## Sc3Al3WO12 (space group R3)
PBEsol results
formation energy: -3.07 eV per atom

## Hg<sub>7</sub>S<sub>6</sub>Te (space group R-3m, #166)
r2SCAN results
formation energy: -0.03 eV per atom

## ordered Ca<sub>2</sub>IrPtAl<sub>0.5</sub>Ga<sub>0.5</sub> (space group C2, #5)
optPBE-vdW results
remark: doubtful: it includes the strain energy of another functional's geometry
formation energy: -0.85 eV per atom

## La<sub>4</sub>Pd<sub>3</sub>Rh (space group P-1, #2), 50% unlike-species pairs, P1 ordering
HSE06 results
remark: doubtful: it includes the strain energy of another functional's geometry
formation energy: -0.95 eV per atom

## PbTaO<sub>3</sub> (space group Pm-3m, #221)
HSE06 results
remark: doubtful: it includes the strain energy of another functional's geometry
formation energy: -2.04 eV per atom

## ZrVMo<sub>2</sub>N<sub>4</sub> (space group P3m1, #156)
PBEsol results
formation energy: -0.97 eV per atom

## Ba<sub>3</sub>La<sub>6</sub>CoCu<sub>2</sub> (space group P-31m, #162), 33% unlike-species pairs, P-31m ordering
HSE06 results
remark: doubtful: it includes the strain energy of another functional's geometry
formation energy: 0.11 eV per atom

## SnSb<sub>6</sub>Te<sub>10</sub> (space group R-3m, #166)
r2SCAN+D3(BJ) results
formation energy: -0.15 eV per atom

## WSn<sub>2</sub>S<sub>4</sub>Se<sub>2</sub> (space group C2/m, #12)
vdW-DF results
remark: doubtful: it includes the strain energy of another functional's geometry
formation energy: -0.46 eV per atom

## Y<sub>3</sub>Ni<sub>4</sub>As<sub>4</sub> (space group Immm, #71)
HSE06 results
remark: doubtful: it includes the strain energy of another functional's geometry
formation energy: -1.10 eV per atom

## CaAuAs (space group P4/nmm, #129)
r2SCAN+D3(BJ) results
remark: doubtful: it includes the strain energy of another functional's geometry
formation energy: -0.82 eV per atom

## Hf<sub>5</sub>Al<sub>4</sub> (space group P6<sub>3</sub>/mcm, #193)
r2SCAN+SOC results
formation energy: -0.37 eV per atom